Calculated properties

Calculations on the (0001) surface of Mn2PtNi9 (P-3m1) (6.1 Å film) with PBEsol+DMFT yield a largest long-lived d-shell local moment in the paramagnetic state of 3.929 Bohr magnetons and a max. d-shell μ_inst of 4.014 Bohr magnetons.

With PBEsol+DMFT, we obtain for Nb2Pd9Sb (P4/mmm) a largest long-lived d-shell local moment in the paramagnetic state of 0.179 Bohr magnetons and a max. d-shell μ_inst of 1.753 Bohr magnetons.

With PBEsol+DMFT, we obtain for a neutral V vacancy (site 1 of 3) in TiV3O8 (Pm) (24-atom cell) a largest long-lived d-shell local moment in the paramagnetic state of 0.379 Bohr magnetons and a max. d-shell μ_inst of 1.507 Bohr magnetons.

With PBEsol+DMFT, we obtain for a neutral Cu vacancy in ScCoCuSn (F-43m) (32-atom cell) a largest long-lived d-shell local moment in the paramagnetic state of 0.734 Bohr magnetons and a max. d-shell μ_inst of 1.476 Bohr magnetons.

With PBEsol+DMFT, we obtain for Fe2GeO5 (Cmcm) a largest long-lived d-shell local moment in the paramagnetic state of 4.722 Bohr magnetons and a max. d-shell μ_inst of 4.747 Bohr magnetons.

Calculations on LaNiGe3 (I4mm) with PBEsol+DMFT yield a largest long-lived d-shell local moment in the paramagnetic state of 0.023 Bohr magnetons, a max. d-shell μ_inst of 0.978 Bohr magnetons and an effective mass enhancement of 1.052.

Calculations on La2ScPdO6 (C2/m) with PBEsol+DMFT yield a largest long-lived d-shell local moment in the paramagnetic state of 0.745 Bohr magnetons and a max. d-shell μ_inst of 1.178 Bohr magnetons.

Calculations on Va(O)⁰ in PbVAsO6 (P312) (supercell of 27 atoms) with PBEsol+DMFT yield a largest long-lived d-shell local moment in the paramagnetic state of 0.992 Bohr magnetons and a max. d-shell μ_inst of 1.597 Bohr magnetons.

Calculations on the (101) surface of BaYCo4P4 (P4/mmm) (film 3.5 angstroms in thickness) with PBEsol+DMFT yield a largest long-lived d-shell local moment in the paramagnetic state of 0.503 Bohr magnetons, a max. d-shell μ_inst of 1.449 Bohr magnetons and an effective mass enhancement of 1.680.

With PBEsol+DMFT, we obtain for TaMnB4 (P6/mmm) a largest long-lived d-shell local moment in the paramagnetic state of 1.596 Bohr magnetons and a max. d-shell μ_inst of 2.372 Bohr magnetons.

Calculations on Fe(In) (6-fold site) in Pt2In3 (P-3m1) (with 16.7% iron) with PBEsol+DMFT yield a largest long-lived d-shell local moment in the paramagnetic state of 2.931 Bohr magnetons and a max. d-shell μ_inst of 3.034 Bohr magnetons.

With PBEsol+DMFT, we obtain for CuPt3Co4O8 (R-3m) a largest long-lived d-shell local moment in the paramagnetic state of 0.003 Bohr magnetons, a max. d-shell μ_inst of 1.048 Bohr magnetons and an effective mass enhancement of 1.020.